Formula  Symmetry  Case  Method  Remark  Result
Ga4AlAsBi4  Imm2, orthorhombic  same cell size and shape as Ga4AlAsSb4  DFT-r2SCAN  -  near-Fermi-level density of states (DOS, window half-width ≈ 0.2 eV) 0.024 states/eV per atom
CrPd6Au2  C2/m  -  r2SCAN-L  -  near-Fermi-level density of states (DOS, window half-width ≈ 0.2 eV) 1.122 states/eV per atom; spin polarisation near the Fermi level 39.03 %; highest spin moment of any atom 3.243 μB
C15 CaPt2  -  same cell size and shape as CaRh2  MACE-MPA-0 (machine-learned potential)  -  lowest zone-center optical phonon frequency (negative if imaginary) 73.31 cm-1
HfTiVTe6  P3m1  +0.8% biaxial strain in the (0001) plane  HSE06+D3(BJ)  doubtful: the cells may be in different spin or electronic states, so their differences needn't come from the stated change  magnetic moment 0.1 Bohr magnetons per atom
In3AlNAs3  P3m1, trigonal  under biaxial strain of +2.4% in the (0001) plane  GFN1-xTB (tight binding)  -  volume per atom 23 Å3/atom
Ta2CoAl3  P63/mmc, hexagonal  -  MACE-MPA-0 (machine-learned potential)  -  volume per atom 15 Å3/atom
Mn2Rh3Sb  P-3m1, trigonal  +3% equibiaxial strain in (0001), other strain components zero  DFT-r2SCAN  -  magnetic moment 1.7 Bohr magnetons per atom
Sr2CdH6  I4/mmm  -  DFT-PBEsol  -  effective mass of electrons 0.42 m0
Sr2CoGe  R3m, rhombohedral  -  DFT-HSE06  -  near-Fermi-level density of states (DOS, window half-width ≈ 0.2 eV) 0.656 states/eV per atom; average vF 3.668 10⁵ m/s
ordered Sn1.5Ge0.5N  P63/mmc, hexagonal  -  DFT-r2SCAN  -  mass per unit volume 7.427 g/cm³; mean nearest-neighbour (NN) spacing 2.513 Å; cell parameter a 3.284 Å; c 21.86 Å; average distance from the Sn site to its first coordination shell 2.433 Å
Ba2Mg3Sb2O2  I4/mmm, tetragonal  -  PET-OMat-S (machine-learned potential)  -  lowest zone-center optical phonon frequency (negative if imaginary) 66.01 cm-1
H4PdO2I2  Pmna, orthorhombic  under 2.5 GPa  DFT-HSE06  -  calculated smallest direct gap 1.697 eV; median photon energy of the optical transitions 4.494 eV